Computed values

## ScRu2BP (Cmcm)
PBEsol results
calculated bandgap energy: 0.00 eV